* RbFeO2 (I-42d, #122): r²SCAN+U fit to orders magnon bandwidth by the fit to orders 133 meV, Curie-Weiss temperature by the fit to orders -1369 K, magnon speed by the fit to orders 41.2 km/s, mean-field Néel temperature by the fit to orders 1293 K
* VOF2 (Cc, #9): r²SCAN+U fit to orders magnon bandwidth by the fit to orders 208 meV, Curie-Weiss temperature by the fit to orders 198 K, spin-wave stiffness by the fit to orders 30 meV Å²
* BaFe2(PO4)2 (R-3): r²SCAN+U fit to orders magnon bandwidth by the fit to orders 29 meV, Curie-Weiss temperature by the fit to orders -23 K, magnon speed by the fit to orders 5.7 km/s, mean-field Néel temperature by the fit to orders 170 K
* AgCoF4 (Cmmm): r²SCAN+U fit to orders magnon bandwidth by the fit to orders 14 meV, Curie-Weiss temperature by the fit to orders 8 K, magnon speed by the fit to orders 2.6 km/s, mean-field Néel temperature by the fit to orders 71 K
* CsCoCl3 (Pm-3m, #221): r²SCAN+U+rVV10 fit to orders magnon bandwidth by the fit to orders 44 meV, Curie-Weiss temperature by the fit to orders -308 K, magnon speed by the fit to orders 19.0 km/s [experimental value: CsCoCl3 (P63/mmc): Curie-Weiss temperature -100 K]
* α-VO(SO4) (P4/n, #85): r²SCAN+U fit to orders magnon bandwidth by the fit to orders 7 meV, Curie-Weiss temperature by the fit to orders 9 K, spin-wave stiffness by the fit to orders 19 meV Å²
* Rb2NiMnCl6 (P4/mmm, #123): r²SCAN+U+rVV10 fit to orders magnon bandwidth by the fit to orders 117 meV, Curie-Weiss temperature by the fit to orders -263 K, magnon speed by the fit to orders 14.7 km/s
* CoF4 (P21/c): r²SCAN+U fit to orders magnon bandwidth by the fit to orders 16 meV, Curie-Weiss temperature by the fit to orders 44 K, magnon speed by the fit to orders 0.5 km/s, mean-field Néel temperature by the fit to orders 46 K
* K2NiVF6 (P4/mmm, #123): r²SCAN+U+rVV10 fit to orders magnon bandwidth by the fit to orders 48 meV, Curie-Weiss temperature by the fit to orders -120 K, magnon speed by the fit to orders 12.8 km/s
* Co2PtS3 (P-4m2): r²SCAN+rVV10 fit to orders magnon bandwidth by the fit to orders 145 meV, Curie-Weiss temperature by the fit to orders -953 K
* K2Ni2CoF9 (Cmmm, #65): r²SCAN+U fit to orders magnon bandwidth by the fit to orders 92 meV, Curie-Weiss temperature by the fit to orders -484 K, magnon speed by the fit to orders 29.7 km/s, mean-field Néel temperature by the fit to orders 458 K
* rhombohedral FeF3 (R-3c, #167): r²SCAN+U fit to orders magnon bandwidth by the fit to orders 55 meV, Curie-Weiss temperature by the fit to orders -566 K, magnon speed by the fit to orders 18.3 km/s, mean-field Néel temperature by the fit to orders 531 K [experimental value: Curie-Weiss temperature -610 K (rhombohedral, single crystal)]
* CaCr2Se4 (Fd-3m, #227): r²SCAN fit to orders magnon bandwidth by the fit to orders 92 meV, Curie-Weiss temperature by the fit to orders 364 K, spin-wave stiffness by the fit to orders 122 meV Å²
* Rb4Fe3Cl12 (R-3m, #166): r²SCAN+U+rVV10 fit to orders magnon bandwidth by the fit to orders 52 meV, Curie-Weiss temperature by the fit to orders -324 K, magnon speed by the fit to orders 4.2 km/s